Calculated properties

| compound | space group | case | functional | remark | result | experimental value |
|---|---|---|---|---|---|---|
| Mn3Al | P63/mmc | - | LDA | not the ground state | net moment 0.21 μB/atom | - |
| Ti$_{4}$Mn$_{3}$Ru | Pmmm, no. 47 | (001) plane strained biaxially by -1.6% | MVS | doubtful | calculated band gap 0.00 eV | - |
| BaYLiTe3 | P21/m | - | LDA | - | hole mass (harmonic mean over directions) 0.603 m_e | - |
| Y$_{3}$TaO$_{7}$ | Cmcm, no. 63 | (010) plane strained biaxially by -3% | HSEsol | - | calculated smallest direct gap 4.835 eV | - |
| Na$_{2}$TaBiSe$_{6}$ | R$\bar{3}$, no. 148 | - | v2-sregTM | doubtful | density of states within about 0.2 eV of the Fermi level 0.560 states/eV per atom | - |
| AlYCu$_{2}$ | Fm$\bar{3}$m, no. 225 | - | PET-OMAD-S (machine-learned potential) | - | lowest optical phonon at the zone centre (negative if imaginary) 106.8 cm⁻¹ | - |
| ScBi$_{3}$Ti$_{2}$O$_{9}$ | C2/m, no. 12 | - | MACE-MPA-0 (machine-learned potential) | - | lowest optical phonon at the zone centre (negative if imaginary) -157.0 cm⁻¹ | - |
| B$_{5}$AlP$_{5}$As | P3m1, no. 156 | - | PET-OMAD-S (machine-learned potential) | - | lowest optical phonon at the zone centre (negative if imaginary) 79.10 cm⁻¹ | - |
| Ga2SbAs | Cm | Cm order with 54% unlike pairs | PET-OMat-S (machine-learned potential) | - | volume 26.9 Å³/atom | - |
| anatase TiO$_{2}$ | I4$_{1}$/amd, no. 141 | +1.5% shear, axes [001] and [110] | vdW-DF-cx | - | mean electron mass 0.55 m_e | unstrained TiO2 (anatase, I41/amd): electron mass 1 m_e (smallest effective mass, slightly oxygen-deficient) |
| CaAu$_{2}$Sn$_{7}$ | I4/mmm, no. 139 | - | r²SCAN | - | volume 26.2 Å³/atom | - |
| C$_{6}$H$_{5}$NO$_{3}$ | P2$_{1}$/m, no. 11 | pressure: 1 GPa | HSE06+D3(BJ) | - | calculated smallest direct gap 3.813 eV; hole mass (harmonic mean over directions) 1.872 m_e | - |
| Pt$_{4}$GeS$_{5}$ | R$\bar{3}$m, no. 166 | - | SOGGA | doubtful: it includes the strain energy of another functional's geometry | energy of formation -0.09 eV/atom | - |
| LuNi$_{2}$Ge$_{2}$ | I4/mmm, no. 139 | at the lattice parameters of UNi$_{2}$Ge$_{2}$ | GGA-PBEsol | - | calculated band gap 0.00 eV | - |
| CS$_{2}$ | Cmce, no. 64 | - | HSE | doubtful: it includes the strain energy of another functional's geometry | energy of formation 0.35 eV/atom | - |
| Pb2MnWO6 | C2/m | - | PBEsol+DMFT | - | largest lasting moment of a d shell in the paramagnet 4.798 μB; largest instantaneous moment of a d shell 4.819 μB | - |
| Mg$_{2}$ScAl | I4/mmm, no. 139 | - | PET-OMat-S (machine-learned potential) | - | shear modulus (Hill average) 33.07 GPa; Young's modulus (Hill average) 82.05 GPa; elastic constant C11 92.07 GPa; elastic constant C12 21.65 GPa; elastic constant C13 43.94 GPa; elastic constant C33 71.13 GPa | - |
| SrFeCr$_{2}$O$_{8}$ | P$\bar{3}$m1, no. 164 | - | PBEsol+SOC | - | net moment 0.33 μB/atom | - |
| FeCo6Pd | Pmm2 | - | GGA-PBEsol | - | calculated band gap 0.00 eV | - |
| ordered Ga$_{0.625}$Al$_{0.375}$Se$_{0.625}$S$_{0.375}$ | P3m1, no. 156 | - | SevenNet-l3i5+D3(BJ) (machine-learned potential) | - | elastic constant C44 4.81 GPa; Poisson's ratio (Hill average) 0.309 | - |
| ordered Cs$_{2}$Rb$_{0.5}$K$_{0.5}$Sb | P$\bar{6}$2m, no. 189 | - | PET-OMat-S (machine-learned potential) | without LO-TO splitting | top optical phonon 111 cm-1 | - |
| AsBa<sub>4</sub>Br<sub>5</sub> | #71 | - | MACE-MPA-0 (machine-learned potential) | - | shear modulus (Hill average) 10.62 GPa; Young's modulus (Hill average) 27.05 GPa; Poisson's ratio (Hill average) 0.274; longitudinal speed of sound in a polycrystal 2.876 km/s; transverse speed of sound in a polycrystal 1.605 km/s; elastic Debye temperature 154.0 K | - |
| NiAl3 | Pmmm | +1.6% biaxial strain in the (001) plane | GGA-PBEsol | - | density of states within about 0.2 eV of the Fermi level 0.408 states/eV per atom; mean Fermi velocity 7.536 10⁵ m/s; mean in-plane stress, positive in tension 1.006 GPa | - |
| Pt$_{2}$SiGe$_{2}$ | R3m, no. 160 | - | r²SCAN | - | volume 20.8 Å³/atom | - |